r2SCAN+rVV10 gives a freestanding (-101)-oriented monoclinic ZrO₂ (P21/c) thin film with a thickness of 8 cation layers (pristine surfaces, ε_biaxial = -3%) (remark: not checked against measurements) a σ_11 for bulk material strained to match the film (axis 1 along the 5.08 Å in-plane cell edge, tension positive) of -7.37 GPa, a bulk stress σ_yy at the same strain (y in-plane and perpendicular to the 5.08 Å cell edge, tension positive) of -10.80 GPa, an in-plane shear stress along the 5.08 Å cell axis (absolute value, bulk reference at the same strain) of 0.05 GPa, a diagonal component of the surface stress tensor along the 5.08 Å cell edge (tension positive) of 0.93 N/m, a surface stress component perpendicular to the 5.08 Å axis (positive in tension) of 5.66 N/m and a shear surface stress abs(f_12) (axis 1 along the 5.08 Å lattice vector) of 0.01 N/m.